CrTiSbO6 in Cmm2 by r²SCAN+U -> density 5.48 g/cm³, energy above competing phases 15 meV/atom
Mn5Al8 intermetallic in C2/m by DFT (r2SCAN) -> density 4.49 g/cm³, energy above competing phases 21 meV/atom, cohesive energy 3.72 eV/atom, states at Fermi level 0.46 per eV per atom
barium strontium palladium silicide (BaSrPd4Si4) in P4/mmm by DFT (r2SCAN) -> density 6.35 g/cm³, energy above competing phases 50 meV/atom, cohesive energy 4.61 eV/atom, states at Fermi level 0.56 per eV per atom
mercury zinc beryllium telluride (HgZn6BeTe8) in P-42m by DFT (r2SCAN) -> density 5.91 g/cm³, energy above competing phases 10 meV/atom, cohesive energy 2.45 eV/atom
sodium barium aluminum oxide (NaBa2AlO4) in Cmc2_1 by DFT (r2SCAN) -> density 4.80 g/cm³, energy above competing phases 47 meV/atom, cohesive energy 5.26 eV/atom
chalcopyrite zinc silicon diarsenide by DFT (r2SCAN) -> density 4.71 g/cm³, energy above competing phases -106 meV/atom, cohesive energy 3.25 eV/atom [experiment: density = 4.7 g/cm³ (chalcopyrite)]
SnI2 in P-3m1 by r²SCAN+rVV10 -> density 5.07 g/cm³, energy above competing phases -187 meV/atom, cohesive energy 2.65 eV/atom [experiment: SnI2 (C2/m): density = 5.28 g/cm³ (298 K), cohesive energy = 168 kcal/mol (298 K)]
Tl2HgCdInTa3O14 in C2/c by r²SCAN+rVV10 -> density 9.38 g/cm³, energy above competing phases 18 meV/atom, cohesive energy 5.47 eV/atom